Q: What does DFT (r2SCAN) give for MgZnZrO4 (Imma)?
A: The mean on site force constant (Mg) is 172 N/m, the mean on site force constant (Zn) is 134 N/m, the mean on site force constant (Zr) is 381 N/m and the mean on site force constant (O) is 196 N/m.

Task: estimate the DFT (r2SCAN) result for SrCu<sub>2</sub>(BO<sub>3</sub>)<sub>2</sub> (I-42m, No. 121).
Answer: rms displacement along one axis at 0 K (Sr) 0.042 Å, rms displacement along one axis at 0 K (Cu) 0.045 Å, rms displacement along one axis at 0 K (B) 0.055 Å and rms displacement along one axis at 0 K (O) 0.063 Å

Task: estimate the DFT (r2SCAN) result for BiRhSe (P213) (remark: without LO-TO splitting).
Answer: highest zone-center phonon frequency 220 cm⁻¹

Task: estimate the r2SCAN+rVV10 and r2SCAN result for molybdite (MoO<sub>3</sub>).
Answer: strongest infrared line 534 cm-1, strongest infrared line's intensity 1804 km/mol, total infrared intensity 5648 km/mol and highest polar longitudinal frequency 1061 cm-1

Q: What does r2SCAN+U give for MnCr(PO4)2 (P21/m)?
A: The rms displacement at 298 K (P, a) is 0.068 Å, the rms displacement at 298 K (P, b) is 0.066 Å, the rms displacement at 298 K (P, c) is 0.060 Å, the rms displacement at 298 K (O, a) is 0.081 Å, the rms displacement at 298 K (O, b) is 0.087 Å and the rms displacement at 298 K (O, c) is 0.080 Å.

Q: What does DFT (r2SCAN) give for TlAg<sub>2</sub>AsS<sub>4</sub> (I222, No. 23)?
A: The highest phonon frequency is 408 cm-1, the highest longitudinal phonon frequency at gamma is 408 cm-1, the mean phonon frequency is 156 cm-1, the Debye temperature of the mean phonon frequency is 300 K, the widest phonon gap is 94 cm-1 and the zero point energy is 29.0 meV/atom.

Task: estimate the DFT (r2SCAN) result for Mg<sub>2</sub>SnSiP<sub>4</sub> (I-4, No. 82).
Answer: percent change of axes for 1 percent of volume (a) 0.30 and percent change of axes for 1 percent of volume (c) 0.40

Task: estimate the DFT (r2SCAN) result for Ba<sub>2</sub>Ta<sub>2</sub>O<sub>7</sub> (C2/m, No. 12).
Answer: highest polar longitudinal frequency 939 cm-1